r2SCAN, with a whole hole run on BeRh2O4 (Pnma), element: O, hole: whole finished: first inflection of the O K edge with a whole hole = 531.3 eV, first peak of the O K edge with a whole hole = 531.8 eV, cross-section at the first peak of the O K edge with a whole hole = 1.555 Mb, tallest peak of the O K edge with a whole hole = 531.8 eV